Mo substituting for Sc at the Σ11 (113)[1-10] symmetric tilt grain boundary of L1₂ Al₃Sc (with 0.9 solute atoms per square nanometre) was studied in DFT-r2SCAN, where its min. Mo-Al interatomic distance, d_min equals 2.65 Å, its min. Mo-Sc interatomic distance, d_min equals 2.94 Å, its Bader charge of the Mo solute equals -1.90 e and its normal expansion relative to the clean grain boundary equals -0.05 Å.